DFT results

With optB88-vdW, we obtain for AuIn₂ (space group P4/mmm) a density of states within about 0.2 eV of the Fermi level of 0.362 states/eV per atom.